Computed values

[r2SCAN meta-GGA] monoclinic ordered Al0.5Ga0.5PO4 (C2, monoclinic): computed bandgap energy = 5.75 eV
[GGA-PBEsol] tetragonal strontium aluminum niobate (I4/m, tetragonal): computed bandgap energy = 3.05 eV
[r2SCAN meta-GGA] cubic AgAlScZn (F-43m, cubic), constrained to the ScCuZnAl lattice: computed bandgap energy = 0.00 eV
[TM] SrMgPt2Si2 (P-3m1): computed bandgap energy = 0.00 eV
[HSE06@PBE] rhombohedral zinc silicon nitride (R-3m, rhombohedral), +2.4% uniaxial strain parallel to [0001]: computed bandgap energy = 3.59 eV
[PBEsol+SOC] tetragonal FePd5V2 (I4/mmm, tetragonal): computed bandgap energy = 0.00 eV
[HSE06 hybrid DFT] CoPtSi (F-43m): computed bandgap energy = 0.00 eV
[GGA-PBEsol] Pb2CdS2Se (Cm), +3% biaxial strain in the (001) plane: computed bandgap energy = 0.37 eV
[DSH] tetragonal CsRbS (P42/mmc, tetragonal): computed bandgap energy = 3.94 eV
[HSE06 hybrid DFT] tetragonal AgKLiTe4V (I-4, tetragonal), constrained to the KNaLiVTe4 lattice: computed bandgap energy = 0.54 eV
[HSE06+D3(BJ)] rhombohedral dibismuth triselenide (R-3m, rhombohedral): computed bandgap energy = 0.57 eV [measured: band gap = 0.28 eV (tetradymite type)]
[GW (G₀W₀@r2SCAN)] cubic AsRuTa (F-43m, cubic), (111) biaxial strain, ε = -1.5%: computed bandgap energy = 0.79 eV
[HSE06 hybrid DFT] orthorhombic ordered Cd0.4Zn0.6Se0.8Te0.2 (Imm2, orthorhombic): computed bandgap energy = 1.51 eV
[HISS] orthorhombic Mg5Pd3ScZn3 (Imm2, orthorhombic): computed bandgap energy = 0.00 eV
[r2SCAN meta-GGA] trigonal ordered Mg0.125Zn0.875S0.875Se0.125 (P3m1, trigonal): computed bandgap energy = 2.35 eV
[r2SCAN meta-GGA] NaCuInGaTe4 (I-4), on the lattice of AgCuInGaTe4: computed bandgap energy = 1.02 eV